| formula | space group | system | method | remark | result |
|---|---|---|---|---|---|
| Sn3Se4TeS | Cm | - | r²SCAN+rVV10 | - | volume 27.0 Å³/atom |
| tetragonal Fe<sub>5</sub>Al<sub>4</sub>Si | P4/mmm, tetragonal | -3% equibiaxial strain in (110) | r²SCAN+SOC | - | density of states within about 0.2 eV of the Fermi level 0.791 states/eV per atom; largest spin moment on one atom 0.865 μB; largest orbital moment on one atom, in size 0.041 μB |
| rhombohedral SrAg<sub>2</sub>Se<sub>2</sub> | R-3m, rhombohedral | - | BLYP | doubtful: the gap is so narrow that the bands may be crossed or inverted | computed smallest direct gap 0.049 eV |
| monoclinic In<sub>2</sub>GaAlAsSb<sub>3</sub> | Cm, monoclinic | - | r2SCAN | - | hole mass (harmonic mean over directions) 0.078 m_e; highest zone-centre vibration of the computed cell 319.6 cm⁻¹; energy of mixing from Ga3AlAsSb3 and In3AlAsSb3 in the Cm structure -4.216 meV/atom |